Computed values

Formula  Symmetry  Functional  Result
VMn₄Ni₁₅  P4/mmm, #123  r2SCAN  nearest neighbours (Ni–Ni) 2.46 Å; nearest neighbours (V–Ni) 2.46 Å; nearest neighbours (Mn–Ni) 2.49 Å
Ti₄SnC₂S  P6̄m2, #187  r2SCAN  nearest neighbours (Ti–C) 2.13 Å; nearest neighbours (Ti–S) 2.49 Å; nearest neighbours (Ti–Sn) 2.96 Å
Ti₃NbCo₂  P4/mmm, #123  r2SCAN  nearest neighbours (Ti–Co) 2.58 Å; nearest neighbours (Ti–Nb) 2.90 Å
CsRb2VO4  Pmn21  r2SCAN  nearest neighbours (V–O) 1.72 Å; nearest neighbours (Rb–O) 2.71 Å; nearest neighbours (Cs–O) 3.03 Å
Y2Ni2Ir2P3  I-4m2  r2SCAN  nearest neighbours (Ni–P) 2.16 Å; nearest neighbours (Ir–P) 2.44 Å; nearest neighbours (Y–P) 2.94 Å
URhGa  P6̄2m, #189  r2SCAN  nearest neighbours (Rh–Ga) 2.61 Å; nearest neighbours (U–Rh) 2.90 Å
CsRb₄F₅  C2/m, #12  r2SCAN  nearest neighbours (Rb–F) 2.78 Å; nearest neighbours (Cs–F) 2.93 Å
LaMgIn6  P4/mmm  r2SCAN  nearest neighbours (Mg–In) 3.19 Å; nearest neighbours (In–In) 3.20 Å; nearest neighbours (La–In) 3.39 Å
Ba₂Mg₄InGa₃  P4̄m2, #115  r2SCAN  nearest neighbours (Mg–Ga) 2.77 Å; nearest neighbours (Mg–In) 2.89 Å; nearest neighbours (Ba–Mg) 3.64 Å
HgTiCl₃  P1̄, #2  r²SCAN+U+rVV10  nearest neighbours (Ti–Cl) 2.38 Å; nearest neighbours (Hg–Hg) 3.53 Å
TlBaPSe₄  P2₁/m, #11  r²SCAN+rVV10  nearest neighbours (P–Se) 2.18 Å; nearest neighbours (Ba–Se) 3.23 Å; nearest neighbours (Tl–Se) 3.28 Å
C₈H₂₀Cl₂CoN₄O₄  P1̄, #2  r²SCAN+rVV10  nearest neighbours (H–O) 0.98 Å; nearest neighbours (H–C) 1.08 Å; nearest neighbours (N–C) 1.28 Å; nearest neighbours (H–Cl) 2.07 Å; nearest neighbours (N–Co) 2.12 Å